With LDA + Kubo-Greenwood on PBEsol geometries, we obtain for C atoms randomly occupying interstitial sites in tungsten (W) in Im-3m (c = 12.0/100 per lattice site, no phonons, direction-averaged) (remark: not checked against measurements; spin-orbit coupling, which is left out, would probably raise it) a residual electrical resistivity of 61.7 μΩ cm and a ratio of residual resistivity ρ_0 to defect content of 5.1 μΩ cm per % of sites.
Calculations on interstitial O in wurtzite GaN in P63mc (neutral, 1e20 defects/cm³, averaged over directions) with HSE06 (partly with r2SCAN force constants) + T-matrix and Boltzmann transport (remark: the same calculation in r2SCAN missed its lab check) yield a lattice thermal conductivity κ_L at 300 K for a boundary mean free path of 20 nm of 17.1 W/m·K, a lattice thermal conductivity κ_L at 300 K for a boundary mean free path of 100 nm of 36.7 W/m·K and a lattice thermal conductivity κ_L at 300 K for a boundary mean free path of 1000 nm of 59.8 W/m·K.
With r2SCAN+rVV10, we obtain for polar o-HfO2 co-doped on the cation sublattice with Al (12.5%) and Nb (12.5%) (stress-free, Hf24Al4Nb4O64 SQS supercell, one configuration) a V per cation of 32.66 Å3 and an average polar anion displacement relative to the fluorite structure of 0.211 Å.
Calculations on the surface dissociation step CH3NCHC* + * → CH2NCHC* + H* on Co/Si-terminated CoSi(100) with harmonic transition-state theory on optB88-vdW//rev-vdW-DF2 (remark: the same calculation in rev-vdW-DF2 missed its lab check on barriers) yield a log10(k_f/s⁻¹) at 200 °C of -1.4, a log10(k_f/s⁻¹) at 300 °C of 1.1, a log10(k_f/s⁻¹) at 400 °C of 2.8 and a log10 of the backward rate constant in site⁻¹ s⁻¹ at 300 °C and unit coverages of 8.9.
With rev-vdW-DF2, we obtain for the reaction Cu(CH3N(CH3)CH2CH(CH2)O)(dmap)* → Cu(dmap)* + CH3N(CH3)CH2CH(CH2)O* on Al-terminated θ-CuAl2(001) (dmap: 1-dimethylamino-2-propoxide) (remark: the barrier may be too low, as DFT didn't follow the whole path) a r(Cu···O) of the scissile bond in the transition structure of 2.55 Å, an imaginary frequency of the transition state (magnitude, rigid slab) of 25 cm-1, a total net Bader charge of the adsorbed species in the TS geometry of -2.77 e and a zero-point energy contribution to the forward activation barrier of -0.02 eV.
Calculations on the etch step (*Si)2GeF2 + F(g) → (*Si)GeF3 + *Si• (F• breaking the Ge-Si back bond, from the Ge side; once the site has reacted with 1 F2) on Si0.5Ge0.5(100)(2×1) with one F per dimer atom (starting geometry around one Ge atom: Ge-F bonds of 1.72 and 1.77 Å, Ge-Si bonds of 2.39 and 2.40 Å, in a cell of 1.22 nm²) with HSE06-D3(BJ)//r2SCAN+rVV10 (remark: this method missed its lab check on barriers; a barrierless path may exist; a lower path may exist; its electronic state is in doubt; one random arrangement of the alloy; semilocal DFT tends to lower or remove radicals' barriers; the etchant has already bound at the start; the path was followed in a higher electronic state; the saddle may be that of another motion) yield an energy barrier from the start of the reaction path of 0.53 eV and an E_TS − E_separated reactants of -1.84 eV.
With r2SCAN ΔSCF, we obtain for a Zn atom (neighbours O at 1.91, 1.96 and 2.02 Å; H at 1.76 Å; nearest metal Ga at 2.93 Å; 1.76 Å from the defect) at an O vacancy holding one H (charge +1; as H on metal; the missing O was bonded to 2 In, 1 Ga and 1 Zn; nearest metals In at 2.0 Å, Zn at 2.1 Å, Ga at 2.2 Å, In at 2.8 Å and Zn at 3.2 Å) in amorphous InGaZnO4 (remark: not checked against measurements; a learned potential made the glass; without the cell's charged background, about 0.2 eV higher per unit of positive charge) a Zn 2p core-level binding energy shift relative to the Zn average in the defect-free film of 0.35 eV.
With a collision-limit estimate on ωB97M-V//PBE0-D3(BJ), we obtain for the gas-phase reaction Pb(NEtMe)4 → Pb(NEtMe)3 + NEtMe (remark: not checked against measurements) a maximum possible log10 k∞ at 200 °C, k∞ in s⁻¹ of 8.4, a maximum possible log10 k∞ at 300 °C, k∞ in s⁻¹ of 10.7 and a maximum possible log10 k∞ at 400 °C, k∞ in s⁻¹ of 12.2.